First-principles data

Gd-doped wurtzite GaN with Gd on 8.33% of cation sites, (0001) film at +1% biaxial strain, one quasi-random Ga44Gd4N48 cell by r2SCAN+rVV10 (remark: this method missed its lab check) => electronic dielectric constant in the basal plane 5.73, out-of-plane optical dielectric constant (parallel to c) 5.80
Mg-doped wurtzite ZnO with Mg on 50% of cation sites, (0001) film at 0% biaxial strain, one quasi-random Zn24Mg24O48 cell by r2SCAN (remark: the same calculation in r2SCAN+rVV10 missed its lab check) => electronic dielectric constant in the basal plane 3.38, out-of-plane optical dielectric constant (parallel to c) 3.45
wurtzite AlN co-doped with Sr (12.5% of cation sites) and Zr (12.5% of cation sites), stress-free, one quasi-random Al36Sr6Zr6N48 cell by HSE06 (remark: the same calculation in r2SCAN+rVV10 missed its lab check) => electronic dielectric constant in the basal plane 4.81, out-of-plane optical dielectric constant (parallel to c) 4.95
wurtzite GaN with Sc on 50% of the cation sites, (0001) film at +2% biaxial strain, one quasi-random Ga24Sc24N48 cell by r2SCAN (remark: the same calculation in r2SCAN+rVV10 missed its lab check) => electronic dielectric constant in the basal plane 5.98, out-of-plane optical dielectric constant (parallel to c) 6.24